Calculated properties

## wurtzite GaN with 8.33% Mg and 8.33% Zr on the cation sublattice, stress-free, single Ga₄₀Mg₄Zr₄N₄₈ special quasirandom structure, lowest-barrier path found without constraints for polarization reversal in 48 formula units
HSE06 on r2SCAN+rVV10 geometries results
remark: not checked against measurements
switching barrier: 93.4 meV per formula unit

## bare rutile SnO2(110), ordered monolayer of the thiol C18H38S (R-SH → RS* + H*, R = octadecyl, H* on a surface anion)
optB88-vdW on rev-vdW-DF2 geometries results
remark: this kind of calculation missed its lab check; sensitive to the slab's thickness; at one density or more, the slab's gap closes, so charge may pass between its sides
packing density with the lowest energy per molecule (out of 2.33, 3.11 and 4.66): 2.33 molecules/nm²

## gaseous YCp3, name: tris(cyclopentadienyl)yttrium
ωB97M-V//ωB97X-D3(BJ) results
remark: more diffuse functions might bind the anion more
change in the anion's energy on relaxing from the neutral's geometry: -0.10 eV

## BaZn5 in Cmcm, r2SCAN structure, axes c < b < a
HSE06 + Boltzmann transport with a constant mean free path results
remark: not checked against measurements
transverse orbital magnetoresistance Δρ/ρ (averaged over three axes, with field times mean free path at 100 T nm): 3.8 %
transverse orbital magnetoresistance Δρ/ρ (averaged over three axes, with field times mean free path at 1000 T nm): 76 %
longitudinal orbital magnetoresistance Δρ/ρ (averaged over three axes, with field times mean free path at 100 T nm): 1.4 %
longitudinal orbital magnetoresistance Δρ/ρ (averaged over three axes, with field times mean free path at 1000 T nm): 23 %

## an extra In atom in amorphous Ti37Al27C36, relaxed from the largest voids, mean over sites
r²SCAN results
remark: a learned potential made the glass
magnetic moment of In (at rest): 0.0 μB
distance from In to its nearest atom (at rest): 2.53 Å

## Ga in Cmcm, no. 63, r2SCAN-optimized geometry with lattice parameters a < c < b
PBEsol + Boltzmann transport with a constant relaxation time results
remark: the same calculation in r2SCAN missed its lab check on Hall coefficients for a constant mean free path; the lattice has imaginary phonons at 295 K in one or more functionals; the mean Hall coefficient's sign depends on the scattering that is assumed
ordinary weak-field Hall coefficient at 295 K (negative if electron-like) (field along a): -0.026 ×10⁻¹⁰ m³/C
ordinary weak-field Hall coefficient at 295 K (negative if electron-like) (field along b): 0.132 ×10⁻¹⁰ m³/C
ordinary weak-field Hall coefficient at 295 K (negative if electron-like) (field along c): -0.016 ×10⁻¹⁰ m³/C
ordinary weak-field Hall coefficient at 295 K (negative if electron-like) (averaged over directions): 0.030 ×10⁻¹⁰ m³/C

## an O vacancy near the interface of Al2O3 on Al0.25Ga0.75N(0001), 3.0 Å into the amorphous Al2O3 from interface 1, the Ga face, (0001), of Al0.25Ga0.75N against Al2O3, at a site bonded to 4 Al
HISS results
remark: one site in one model; a lower structure may be missing; the same calculation in HSE06 missed its lab check
transition level above valence band of Al0.25Ga0.75N (+2/+1): 3.77 eV

## cleavage of the Ge–Si bond by aqueous F⁻ in the GeH(SiH₃)F-SiH₃ cluster model of SiGe, 3 additional explicit water molecules, 1 M etchant, associative mechanism
ωB97M-V/SMD//B3LYP-D4 results
remark: this method missed its lab check; no saddle was found, so a constrained structure stands in for it
electronic energy of the second transition state relative to the separated reactants (Ge-O forms and Ge-Si breaks): 75.2 kJ/mol

## La-substituted Al₀.₆₇Sc₀.₃₃N in the layered hexagonal phase, kept flat, with La at 12.5% cation-site occupancy, fully relaxed Al₂₆Sc₁₆La₆N₄₈ supercell, one special quasi-random structure
r2SCAN+rVV10 results
effective coordination number of Al: 4.3
mean bond length of Al: 1.980 Å
effective coordination number of Sc: 4.7
mean bond length of Sc: 2.139 Å
effective coordination number of La: 4.8
mean bond length of La: 2.394 Å

## interstitial H near the interface of SiO2 on Si(001) under 1.5% biaxial tension, 0.4 Å into the amorphous SiO2 from interface 1, bonded to 1 Si at charge +1, bonded to 1 H at charge -1, Fermi level at the VBM of Si, against H2 molecules
HISS results
remark: one site in one model; the defect moves or rebonds away from this site; not converged with the cell's size; its depth differs with its charge; not checked against measurements
formation energy (charge -1): 2.29 eV

## gas-phase reaction SiH3(CH2Ph) → SiH2 + toluene
PBE0-D3(BJ) results
reaction enthalpy at 298 K: 239.3 kJ/mol
reaction entropy at 298 K and 1 bar: 166 J/(mol K)

## gas-phase dissociative electron attachment e⁻ + AlMe(NH2)2 → Al(NH2)2 + CH3⁻
r2SCAN-D4//ωB97X-D3(BJ) results
remark: not checked against measurements
thermochemical threshold energy at 0 K: 3.48 eV